Simulation summary

crystal  space group  system  functional  remark  ionization potential [eV]
ordered Sn0.8Ge0.2Te  R-3m  (11-20) surface plane, d_slab = 8.8 Å  HSE06  -  4.6
In2Ga4Te3S3  -  two-dimensional (2D) nanosheet  LDA  doubtful  5.7
CaHI  P4/nmm  two-dimensional (2D) nanosheet, 1L  TASK  -  6.9
Al2O3 (aluminum oxide)  C2/c  (010) surface plane, d_slab = 11.5 Å  optPBE-vdW  -  7.3
Mg2CdZnSe4  P3m1  (11-20) surface, 8.3 Å film  PBEsol  -  6.0
AuCuSeS3  P21/m  (001) surface plane, d_slab = 22.9 Å  MS0  -  5.2
Tl4InBr5  I4/m  (100) surface, 15.5 Å film  LDA  -  5.5
FeSeO4  Pmn21  (100) surface, 11.9 Å film  r²SCAN  not the ground state  5.6